According to r2SCAN+rVV10, the reaction O-H* + MoO2Cl2 → O-MoO2Cl* + HCl at a full inhibitor layer of butyl(dimethylamino)dimethylsilane (bound by SiMe2(nBu)(NMe2) + H* → SiC6H15* + C2H7N; 2.7 per nm²) on a-Al2O3 (7.2 OH/nm²) (in-plane cell area 1.11 nm²) (remark: one patch of a glass that a learned potential made; the slab has a lower form) has a length of the reacting H–Cl bond in the transition-state structure of 1.38 Å, a length of the reacting Mo–O bond in the transition-state structure of 2.03 Å, a length of the reacting O–H bond in the transition-state structure of 1.55 Å and a length of the reacting Mo–Cl bond in the transition-state structure of 2.74 Å.

At the r2SCAN+rVV10 level, the reaction O-H* + HfCl4 → O-HfCl3* + HCl at a full inhibitor layer of 2,2,6,6-tetramethyl-3,5-heptanedione (enol) (bound by Hthd + OH* → C11H19O2* + H2O; 1.4 per nm²), less one molecule per cell, on a-SiO2 (4.1 OH/nm²) (in-plane cell area 1.45 nm²) (remark: one patch of a glass that a learned potential made; the slab has a lower form) shows a length of the reacting H–Cl bond in the transition-state structure of 1.40 Å, a length of the reacting Hf–O bond in the transition-state structure of 2.04 Å, a length of the reacting O–H bond in the transition-state structure of 1.43 Å and a length of the reacting Hf–Cl bond in the transition-state structure of 2.85 Å.